Simulation summary

Crystal	Symmetry	System	Method	Result	experiment
cubic BaSrGe	#216	fixed BaSrSi cell	TASK	calculated minimum direct band gap 0.799 eV	-
monoclinic RbSiH$_2$	#5	biaxially strained by +2% in the (100) plane	MS0	calculated minimum direct band gap 2.765 eV	-
2H-SiC	P63mc	+2.4% biaxial strain in the (11-20) plane, other dimensions held	DFT-PBEsol	calculated minimum direct band gap 3.806 eV	unstrained SiC (3C, F-43m): smallest direct gap 6.0 eV (298 K)
tetragonal K$_2$AgSbO$_4$	#82	biaxially strained by -2% in the (001) plane	DFT-HSE06	calculated minimum direct band gap 2.574 eV; strain energy 1.250 meV per atom; mean in-plane stress σ$_∥$ (positive = tensile) -0.412 GPa	-